* ordered Cs2Cd0.5Zn0.5Ge (C2/m, No. 12), +1.5% biaxial strain in the (001) plane: PBEsol (remark: doubtful: the gap is so narrow that the bands may be inverted) me* 0.38 m_e
* PbGe2SeTe2 (I4/mmm, No. 139): LDA me* 0.12 m_e
* ZnLiAs (P6_3mc, No. 186): M11-L me* 0.22 m_e
* Na3AlF6 (I4/mmm): vdW-DF-cx me* 0.61 m_e
* GeSi5 (P-3m1), -1% uniaxial strain along [0001]: GFN1-xTB (tight binding) me* 0.36 m_e
* WBi2O6 (C2/m, No. 12), -4.5% uniaxial strain along [010]: PBEsol me* 1.67 m_e
* Ga2AlN3 (Cmc2_1, No. 36), -4.5% uniaxial strain along [001]: GLLB-SC me* 0.26 m_e
* C3Br3N3 (C2/c, No. 15): LDA (remark: doubtful) me* 1.82 m_e